Calculated properties

MnFe3Co (#44) / r²SCAN / density of states N(E) averaged over approximately EF ± 0.2 eV: 0.861 states/eV per atom / spin polarisation of the electronic states near the Fermi level: -38.40 %
GeTe (#166), two-dimensional crystal, thickness of 4 layers / r2SCAN+rVV10 / density of states N(E) averaged over approximately EF ± 0.2 eV: 0.042 states/eV per atom
(001) perovskite SmVO3 surface, 5.4-Å-thick slab / GGA-PBEsol / density of states N(E) averaged over approximately EF ± 0.2 eV: 1.650 states/eV per atom / spin polarisation of the electronic states near the Fermi level: 99.18 % / largest local magnetic moment (spin contribution): 5.321 Bohr magnetons
Ti4AlC2S (P-6m2), (11-20) surface, 6.2 Å film / HSE / density of states N(E) averaged over approximately EF ± 0.2 eV: 0.309 states/eV per atom
(100) YTaAl surface (#129), 8.1-Å-thick slab / HSE12 / density of states N(E) averaged over approximately EF ± 0.2 eV: 0.647 states/eV per atom
(10-11) Ir2Cu3 surface (#166), 6.9-Å-thick slab / HISS / density of states N(E) averaged over approximately EF ± 0.2 eV: 0.379 states/eV per atom
(110) Ag9Cu surface (#83), 4.5-Å-thick slab / SCAN+rVV10 (remark: doubtful: the k-mesh, or the interpolation on it, may be too coarse) / density of states N(E) averaged over approximately EF ± 0.2 eV: 0.234 states/eV per atom
CoPt2 (I4/mmm), (100) surface, 6.7 Å film / HISS / density of states N(E) averaged over approximately EF ± 0.2 eV: 0.296 states/eV per atom / spin polarisation of the electronic states near the Fermi level: 4.01 % / largest local magnetic moment (spin contribution): 2.496 Bohr magnetons
(311) face-centered cubic Pt surface, 9.5-Å-thick slab / GGA-PBEsol / density of states N(E) averaged over approximately EF ± 0.2 eV: 1.798 states/eV per atom
(110) CoPt2Pd2 surface (#139), 3.8-Å-thick slab / r²SCAN / density of states N(E) averaged over approximately EF ± 0.2 eV: 1.085 states/eV per atom / spin polarisation of the electronic states near the Fermi level: -47.62 % / largest local magnetic moment (spin contribution): 2.366 Bohr magnetons
(11-20) CdSnAsSb surface (#160), 6.7-Å-thick slab / r²SCAN / density of states N(E) averaged over approximately EF ± 0.2 eV: 0.278 states/eV per atom
SnTe2 (#164) / GGA-PBEsol / density of states N(E) averaged over approximately EF ± 0.2 eV: 0.544 states/eV per atom / ⟨vF⟩: 9.248 10⁵ m/s
(0001) rhombohedral SmOF surface, 6.4-Å-thick slab / HLE17 / density of states N(E) averaged over approximately EF ± 0.2 eV: 1.484 states/eV per atom / spin polarisation of the electronic states near the Fermi level: 100 % / largest local magnetic moment (spin contribution): 5.192 Bohr magnetons
UNi2P2 (#139) / GGA-PBEsol / density of states N(E) averaged over approximately EF ± 0.2 eV: 1.308 states/eV per atom / spin polarisation of the electronic states near the Fermi level: 38.69 % / largest local magnetic moment (spin contribution): 1.353 Bohr magnetons
Pt5Cu (#12) / HSE / density of states N(E) averaged over approximately EF ± 0.2 eV: 0.738 states/eV per atom
(100) Ag2Sn surface (#139), 3.6-Å-thick slab / r²SCAN (remark: doubtful) / density of states N(E) averaged over approximately EF ± 0.2 eV: 0.598 states/eV per atom
(11-20) Eu2PBr surface (#166), 8.4-Å-thick slab / r²SCAN (remark: doubtful) / density of states N(E) averaged over approximately EF ± 0.2 eV: 1.850 states/eV per atom
ScIrGa2, (110) thin film, ca. 8 Å thick, in the ordered crystal's own setting, outermost Sc sites occupied by Hf / GGA-PBEsol / density of states N(E) averaged over approximately EF ± 0.2 eV: 0.497 states/eV per atom
(10-10) MgCuP surface (#189), 21.7-Å-thick slab / optB86b-vdW (remark: doubtful) / density of states N(E) averaged over approximately EF ± 0.2 eV: 0.104 states/eV per atom
(11-20) Pt2Al3 surface (#164), 4.2-Å-thick slab / rMS-RPBEl (remark: doubtful) / density of states N(E) averaged over approximately EF ± 0.2 eV: 0.457 states/eV per atom
BaSrAu4 (Immm), (100) surface, 9.5 Å film / BEEF-vdW (remark: doubtful) / density of states N(E) averaged over approximately EF ± 0.2 eV: 0.343 states/eV per atom
LaCoSi3 (#107) / DFT-LDA / density of states N(E) averaged over approximately EF ± 0.2 eV: 0.391 states/eV per atom
(110) ScAg8Zn2 surface (#12), 11.9-Å-thick slab / r²SCAN / density of states N(E) averaged over approximately EF ± 0.2 eV: 0.406 states/eV per atom
(010) VHf3NbC5 surface (#44), 4.5-Å-thick slab / rev-vdW-DF2 (remark: doubtful) / density of states N(E) averaged over approximately EF ± 0.2 eV: 0.441 states/eV per atom